Simulation summary

Compound & Space group & Theory & Computed E$_g$^dir [eV] \\
\hline
NaSrAs & P-62m & PBE0@PBE & 2.288 \\